r²SCAN predicts that delafossite CuGaO2 in R-3m has a shear modulus of 66 GPa and an elastic modulus of 177 GPa.
r2SCAN+rVV10 predicts that InTaO4 (110) [P2/c] on a LaAlO3 (110) [Pm-3m] substrate has an ideal work of separation (W_sep) of 2.26 J/m², a shortest nearest-neighbor distance across the interface of 1.90 Å and a dipole potential step across the interface of 0.0221 eV.
r2SCAN+rVV10 predicts that ScTaO4 (010) [P2/c] on a Ge2As2Te5 (0001) [P-3m1] substrate has an ideal work of separation (W_sep) of 0.351 J/m², a shortest nearest-neighbor distance across the interface of 3.11 Å and a dipole potential step across the interface of 0.251 eV.
r2SCAN+rVV10 with HSE06 band edges predicts that a PbS (100) [Fm-3m]/GeTe (100) [Fm-3m] stack, lattice match 2 has a valence band lineup (film measured from the substrate) of -0.653 eV and a conduction band lineup (film measured from the substrate) of -0.491 eV.
r²SCAN predicts that BaSrPbTiO6 in No. 82 has a density ρ of 6.97 g/cm³, an energy above the lowest-energy combination of other phases of 40 meV atom⁻¹ and an energy of cohesion of 5.48 eV/atom.
r2SCAN+rVV10 predicts that SnO2 (100) [P42/mnm] on a MgWO4 (010) [P2/c] substrate has an ideal work of separation (W_sep) of 0.614 J/m², a shortest nearest-neighbor distance across the interface of 2.05 Å and a dipole potential step across the interface of 0.913 eV.
r2SCAN+rVV10 gives NaCl (100) [Fm-3m] on an Ag2SO4 (011) [Fddd] substrate an ideal work of separation (W_sep) of 0.517 J/m², a shortest nearest-neighbor distance across the interface of 2.35 Å and a dipole potential step across the interface of -0.760 eV.
r2SCAN+rVV10 predicts that P-3m1 PtS2(0001) on Cmc21 Ag2GeS3(110), fit 2 has an ideal work of separation (W_sep) of 0.270 J/m², a shortest nearest-neighbor distance across the interface of 3.34 Å and a dipole potential step across the interface of 0.199 eV.
r2SCAN+rVV10 predicts that Sc5Ni2Bi in No. 123 has an average volume per atom of 19.7 A^3/atom.
r2SCAN+rVV10 gives Fm-3m Al(111) on P-3m1 CaMg2As2(0001) (remark: this method failed a lab check: work of separation) an ideal work of separation (W_sep) of 0.851 J/m².
r2SCAN+rVV10 gives Fe2O3 (10-11) [R-3c] on an InTaO4 (010) [P2/c] substrate an ideal work of separation (W_sep) of 1.44 J/m², a shortest nearest-neighbor distance across the interface of 2.03 Å and a dipole potential step across the interface of 0.508 eV.
r2SCAN+rVV10 with HSE06 band edges predicts that F-43m GaP(110) on F-43m AlP(110) has a valence band lineup (film measured from the substrate) of 0.676 eV and a conduction band lineup (film measured from the substrate) of 0.623 eV. In experiments on the interface of AlP with GaP (zincblende), the valence band offset is 0.55 eV (GaP's edge is the higher).
r2SCAN with HSE06 band edges gives the Gd3Si5/ZnSe (001) interface (remark: this method failed a lab check: a barrier's change between two contacts on one III–V crystal; this method failed a lab check: a barrier's change between two nitrides or other such compounds on Si or Ge; 4f levels left out) an n-type Schottky barrier height of 0.805 eV and a p-type Schottky barrier height of 1.49 eV.
r2SCAN+rVV10 with HSE06 band edges gives P4/nmm ZrSiS(001) on P63mc AlN(10-10) (remark: this method failed a lab check: a barrier's change between two metals on one substrate) an n-type Schottky barrier height of 3.74 eV and a p-type Schottky barrier height of 1.90 eV.
r²SCAN gives Ti9Re7Ni2 in Cmmm (partner: Cu(111)) a r2SCAN work of adhesion to Cu(111) of 3.63 J/m² and a ratio of work of adhesion to work of cohesion for the interface with Cu(111) (DFT-r2SCAN) of 1.16.
LDA gives TmNi2RuBe2 in No. 65 a formation energy of -0.45 eV/atom.
DD-r2SCANH with spin-orbit coupling predicts that PbMg2O4 in Imma has a computed bandgap of 3.59 eV.
r2SCAN+rVV10 gives Nb3SiTe6 in No. 62 a W_adh with MgO(001) (DFT, r²SCAN+rVV10) of 0.39 J/m² and a γ_int with MgO(001) (r2SCAN+rVV10) of 1.06 J/m².
r2SCAN+rVV10 with HSE06 band edges predicts that a CaS (100) [Fm-3m]/SrSnO3 (010) [Pnma] stack has a valence band lineup (film measured from the substrate) of 1.76 eV and a conduction band lineup (film measured from the substrate) of 1.58 eV.
r²SCAN predicts that Bi2Re3O12 in No. 139 has a density ρ of 8.72 g/cm³, an energy above the lowest-energy combination of other phases of 1 meV atom⁻¹, an energy of cohesion of 5.26 eV/atom and a DOS at the Fermi level of 0.12 per eV per atom.
r2SCAN+rVV10 gives R-3m BaSiF6(10-10) on Fm-3m Cs2SnCl6(100), fit 2 an ideal work of separation (W_sep) of 0.389 J/m², a shortest nearest-neighbor distance across the interface of 2.89 Å and a dipole potential step across the interface of 0.667 eV.
r2SCAN+rVV10 gives ScRh3 (100) [Pm-3m] on a CaS (100) [Fm-3m] substrate (remark: this method failed a lab check: work of separation) an ideal work of separation (W_sep) of 1.91 J/m².
r2SCAN+rVV10 with HSE06 band edges gives Fm-3m K2SiF6(110) on Pnma MoO3(100) a valence band lineup (film measured from the substrate) of -0.717 eV and a conduction band lineup (film measured from the substrate) of 6.28 eV.
r2SCAN+rVV10 predicts that Al (100) [Fm-3m] on a HfO2 (001) [P42/nmc] substrate has a shortest nearest-neighbor distance across the interface of 1.82 Å and a dipole potential step across the interface of 0.241 eV.
r²SCAN gives Th3GeO4 in No. 123 a density ρ of 9.83 g/cm³, an energy of cohesion of 7.44 eV/atom and a DOS at the Fermi level of 0.046 per eV per atom.
r2SCAN+rVV10 with HSE06 band edges gives a NaI (100) [Fm-3m]/Cu2ZnSiS4 (110) [Pmn21] stack a valence band lineup (film measured from the substrate) of -0.809 eV and a conduction band lineup (film measured from the substrate) of 0.959 eV.
r2SCAN+rVV10 with HSE06 band edges predicts that TiSi (210) [Pnma] on top of BeS (110) [F-43m] (remark: this method failed a lab check: a barrier's change between two metals on one substrate) has an n-type Schottky barrier height of 1.68 eV and a p-type Schottky barrier height of 2.40 eV.
r2SCAN+rVV10 gives GaP (110) [F-43m] on a NdGaO3 (100) [Pnma] substrate an ideal work of separation (W_sep) of 1.58 J/m², a shortest nearest-neighbor distance across the interface of 1.97 Å and a dipole potential step across the interface of 1.47 eV.
r2SCAN with hybrid band edges gives amorphous Y2O3 on GaN (remark: a learned potential made the glass; this method failed a lab check: barrier for electrons) a conduction-band offset ΔE_c (insulator relative to the semiconductor) of 1.43 eV.
r2SCAN+rVV10 with HSE06 band edges gives TiSi2 (010) [Cmcm] on top of SrO (100) [Fm-3m] (remark: this method failed a lab check: a barrier's change between two metals on one substrate) an n-type Schottky barrier height of 0.534 eV and a p-type Schottky barrier height of 4.24 eV.
r2SCAN+rVV10 with HSE06 band edges gives Pt (111) [Fm-3m] on top of GaSb (111)B [F-43m], lattice match 4 (remark: this method failed a lab check: a barrier's change between two metals on one substrate) an n-type Schottky barrier height of 0.431 eV and a p-type Schottky barrier height of 0.184 eV.
r2SCAN+rVV10 gives KCl (110) [Fm-3m] on a CdSe (110) [F-43m] substrate, lattice match 3 an ideal work of separation (W_sep) of 0.587 J/m², a shortest nearest-neighbor distance across the interface of 2.67 Å and a dipole potential step across the interface of -1.69 eV.